First-principles data

Formula, Case, Theory, ⟨ε∞⟩
tetragonal (P42/nmc) ZrO2 with Y on 6.25% of the cation sites and compensating vacancies on 1.56% of the O sites, "stress-free, one quasi-random Zr30Y2O63 cell", LDA, 5.51